First-principles data

WC run on Ga4PAsSb2 (I-4) finished: calculated smallest valence-to-conduction band gap at the same k-point = 0.414 eV
PBEsol run on TiHfCN (R3m) finished: electronic DOS in a window of about ±0.2 eV centered on the Fermi energy = 0.296 states/eV per atom, average band velocity magnitude at EF = 6.667 10⁵ m/s, free-carrier plasma energy averaged over all directions = 6.151 eV, in-plane Drude plasma frequency = 6.104 eV, c-axis unscreened plasma energy = 6.242 eV, (ρλ)_avg over directions = 9.613 10⁻¹⁶ Ω m²
LDA run on SnZrHfSe6, 2D sheet finished: VBM depth below vacuum = 5.93 eV
SCAN run on wurtzite silicon carbide, starting from the wurtzite structure finished: calculated smallest valence-to-conduction band gap at the same k-point = 4.473 eV; vs lab value: SiC (3C, F-43m): smallest direct gap 6.0 eV (298 K)
PBEsol run on Zn3HgS4 (Pm, no. 6) finished: lowest zone-centre optic mode frequency (negative when imaginary) = 28.81 1/cm
PBE run on Sn2Si5 (Imma, no. 74) finished: formation energy = 0.11 eV/atom
SevenNet-l3i5 (machine-learned potential) run on W2Ta2HfC5 (Imm2, no. 44) (remark: without LO-TO splitting) finished: maximum zone-center phonon frequency (no LO-TO splitting) = 621 1/cm
PBE run on 9R-barium germanate finished: volume = 13.8 Å³ per atom